r2SCAN predicts that V2CN [P-6m2] has an energy of formation of -0.9 eV per atom. TPSS predicts that L12 AgPt$_{3}$ has an energy of formation of 0.0 eV per atom. PBEsol predicts that TiCuAl2 [P4/mmm] has an energy of formation of -0.3 eV per atom. PBE predicts that Na3LiBr4 [Pm-3m] has an energy of formation of -1.6 eV per atom. PBEsol gives AgCuAl [F$\bar{4}$3m] an energy of formation of 0.1 eV per atom. PBEsol predicts that Ti$_{2}$RuAl$_{5}$ [P4/mmm] has an energy of formation of -0.3 eV per atom. WC gives W$_{4}$Ti [R$\bar{3}$m] (remark: doubtful: it includes the strain energy of another functional's geometry) an energy of formation of -0.1 eV per atom. PBE gives ScAuGe [P6$_{3}$mc] an energy of formation of -0.7 eV per atom. SevenNet-0 (machine-learned potential) predicts that TiHfCP [P4/mmm] has an energy of formation of -0.8 eV per atom. LDA predicts that Cd$_{2}$MgS$_{3}$ [I$\bar{4}$m2] (remark: doubtful: it includes the strain energy of another functional's geometry) has an energy of formation of -1.0 eV per atom. PET-OMat-S (machine-learned potential) predicts that HgAl$_{2}$S$_{4}$ [I$\bar{4}$] has an energy of formation of -0.8 eV per atom. PET-OMAD-S (machine-learned potential) predicts that Al2SbP [P3m1] has an energy of formation of -0.3 eV per atom.